Simulation summary

| Compound | Symmetry | Case | Theory | Result |
|---|---|---|---|---|
| Cu$_5$NiPt$_2$ | #55 | neutral Cu vacancy defect (Vac$_\text{Cu}$) (site 2 of 3), supercell of 32 atoms | HSE06 | density of states within about 0.4 eV of the Fermi level 0.359 states/eV per atom |
| MnTe$_4$Ti | #164 | Bi on the Ti site (Bi$_\text{Ti}$), substituted fraction x = 1/4 | HSE06 | net spin moment of the cell 12.3 μB; largest spin moment on one atom 4.074 μB |
| Ag2Cu3AuI8 | C2 | - | r²SCAN | mean distance from Cu to its 4 nearest neighbours 2.588 Å; mean distance from Au to its 4 nearest neighbours 2.747 Å |
| CaO$_4$Ti$_2$ | #63 | Sn on the Ti site (Sn$_\text{Ti}$), substituted fraction x = 1/12 | LDA | density of states within about 0.4 eV of the Fermi level 0.421 states/eV per atom |